DFT results

r²SCAN run on MgHfZnIn in Pmmm finished: mean Bader charge (Mg) = 1.50 e, mean Bader charge (Hf) = 0.85 e, mean Bader charge (Zn) = -1.05 e, mean Bader charge (In) = -1.30 e
r²SCAN run on Ti3MoC3 in Cmcm, orthorhombic finished: mean Bader charge (Ti) = 1.68 e, mean Bader charge (Mo) = 0.45 e, mean Bader charge (C) = -1.83 e
r²SCAN run on Y3Ag2Ge4 in C2/m, monoclinic finished: mean Bader charge (Y) = 1.70 e, mean Bader charge (Ag) = -0.71 e, mean Bader charge (Ge) = -0.92 e
r²SCAN run on Th2Rh6B in Fm-3m, cubic finished: mean Bader charge (Th) = 1.76 e, mean Bader charge (Rh) = -0.60 e, mean Bader charge (B) = 0.06 e